Y2IrPdAl4 (Amm2)
functional: DFT-r2SCAN
⟨V_Bader⟩(Y): 16.0 Å^3
⟨V_Bader⟩(Ir): 37.5 Å^3
⟨V_Bader⟩(Pd): 31.6 Å^3
⟨V_Bader⟩(Al): 12.8 Å^3

Hf3Ti2Sn3 (P63/mcm)
functional: DFT-r2SCAN
⟨V_Bader⟩(Hf): 18.6 Å^3
⟨V_Bader⟩(Ti): 12.3 Å^3
⟨V_Bader⟩(Sn): 27.6 Å^3

RbPd(SO4)2 (P-1)
functional: DFT-r2SCAN
⟨V_Bader⟩(Rb): 25.5 Å^3
⟨V_Bader⟩(Pd): 17.8 Å^3
⟨V_Bader⟩(S): 3.7 Å^3
⟨V_Bader⟩(O): 15.7 Å^3

Y5BTe2 (Pbam)
functional: r2SCAN+rVV10
⟨V_Bader⟩(Y): 21.0 Å^3
⟨V_Bader⟩(B): 26.8 Å^3
⟨V_Bader⟩(Te): 39.6 Å^3

YOsB4 (Pbam)
functional: DFT-r2SCAN
⟨V_Bader⟩(Y): 12.4 Å^3
⟨V_Bader⟩(Os): 15.5 Å^3
⟨V_Bader⟩(B): 8.3 Å^3

CaLa2O2 (I4/mmm)
functional: r2SCAN+rVV10
⟨V_Bader⟩(Ca): 61.2 Å^3
⟨V_Bader⟩(La): 29.4 Å^3
⟨V_Bader⟩(O): 15.1 Å^3

Ba2PdCuP2 (P-6m2)
functional: DFT-r2SCAN
⟨V_Bader⟩(Ba): 26.0 Å^3
⟨V_Bader⟩(Pd): 22.4 Å^3
⟨V_Bader⟩(Cu): 17.5 Å^3
⟨V_Bader⟩(P): 25.8 Å^3

Ti2CdC (P63/mmc)
functional: DFT-r2SCAN
⟨V_Bader⟩(Ti): 10.6 Å^3
⟨V_Bader⟩(Cd): 25.1 Å^3
⟨V_Bader⟩(C): 13.5 Å^3

C10H6AgNO2 (C2/c)
functional: r2SCAN+rVV10
⟨V_Bader⟩(Ag): 19.5 Å^3
⟨V_Bader⟩(C): 9.7 Å^3
⟨V_Bader⟩(O): 14.7 Å^3
⟨V_Bader⟩(N): 13.1 Å^3
⟨V_Bader⟩(H): 6.2 Å^3

Ag2Ga2TeS3 (C2)
functional: DFT-r2SCAN
⟨V_Bader⟩(Ag): 22.4 Å^3
⟨V_Bader⟩(Ga): 13.8 Å^3
⟨V_Bader⟩(Te): 36.6 Å^3
⟨V_Bader⟩(S): 26.4 Å^3

Y6AuC3 (P21/m)
functional: DFT-r2SCAN
⟨V_Bader⟩(Y): 17.9 Å^3
⟨V_Bader⟩(Au): 39.6 Å^3
⟨V_Bader⟩(C): 22.2 Å^3

Al2Se2IBr (Cm)
functional: r2SCAN+rVV10
⟨V_Bader⟩(Al): 6.2 Å^3
⟨V_Bader⟩(Se): 39.3 Å^3
⟨V_Bader⟩(I): 48.4 Å^3
⟨V_Bader⟩(Br): 42.0 Å^3

Ti12Sb3Te (Pmmm)
functional: DFT-r2SCAN
⟨V_Bader⟩(Ti): 14.1 Å^3
⟨V_Bader⟩(Sb): 28.7 Å^3
⟨V_Bader⟩(Te): 28.4 Å^3

2H-BaNiO3
functional: r2SCAN+U
⟨V_Bader⟩(Ba): 22.6 Å^3
⟨V_Bader⟩(Ni): 6.5 Å^3
⟨V_Bader⟩(O): 12.3 Å^3

NH4Be2(BO3)F2 (R3)
functional: r2SCAN+rVV10
⟨V_Bader⟩(N): 14.4 Å^3
⟨V_Bader⟩(H): 2.6 Å^3
⟨V_Bader⟩(Be): 1.3 Å^3
⟨V_Bader⟩(B): 1.7 Å^3
⟨V_Bader⟩(O): 15.0 Å^3
⟨V_Bader⟩(F): 16.2 Å^3

K2AcPu3O12 (C2/m)
functional: r2SCAN+U
⟨V_Bader⟩(K): 22.8 Å^3
⟨V_Bader⟩(Ac): 20.7 Å^3
⟨V_Bader⟩(Pu): 14.0 Å^3
⟨V_Bader⟩(O): 16.3 Å^3

AcScGa2O6 (R-3)
functional: DFT-r2SCAN
⟨V_Bader⟩(Sc): 8.3 Å^3
⟨V_Bader⟩(Ga): 7.4 Å^3
⟨V_Bader⟩(Ac): 24.9 Å^3
⟨V_Bader⟩(O): 15.3 Å^3

Cs2LiSrCl5 (Cmc21)
functional: r2SCAN+rVV10
⟨V_Bader⟩(Cs): 37.7 Å^3
⟨V_Bader⟩(Li): 3.8 Å^3
⟨V_Bader⟩(Sr): 19.0 Å^3
⟨V_Bader⟩(Cl): 37.7 Å^3

MgVPd4 (P4/mmm)
functional: DFT-r2SCAN
⟨V_Bader⟩(Mg): 5.3 Å^3
⟨V_Bader⟩(V): 10.5 Å^3
⟨V_Bader⟩(Pd): 18.5 Å^3

InMo6Se4S4 (P1)
functional: DFT-r2SCAN
⟨V_Bader⟩(In): 19.9 Å^3
⟨V_Bader⟩(Mo): 13.7 Å^3
⟨V_Bader⟩(Se): 26.4 Å^3
⟨V_Bader⟩(S): 23.6 Å^3

Ba2Pt4CuIn3 (P-4m2)
functional: DFT-r2SCAN
⟨V_Bader⟩(Ba): 25.6 Å^3
⟨V_Bader⟩(Pt): 27.2 Å^3
⟨V_Bader⟩(Cu): 16.4 Å^3
⟨V_Bader⟩(In): 19.4 Å^3

RbYSe4 (P4/nbm)
functional: r2SCAN+rVV10
⟨V_Bader⟩(Rb): 28.6 Å^3
⟨V_Bader⟩(Y): 15.0 Å^3
⟨V_Bader⟩(Se): 30.7 Å^3

HfMn6GaSn5 (P-6m2)
functional: DFT-r2SCAN
⟨V_Bader⟩(Hf): 17.1 Å^3
⟨V_Bader⟩(Mn): 13.6 Å^3
⟨V_Bader⟩(Ga): 18.5 Å^3
⟨V_Bader⟩(Sn): 23.3 Å^3

Ni2Cu3Zn4 (C2/m)
functional: DFT-r2SCAN
⟨V_Bader⟩(Ni): 12.4 Å^3
⟨V_Bader⟩(Cu): 12.0 Å^3
⟨V_Bader⟩(Zn): 11.7 Å^3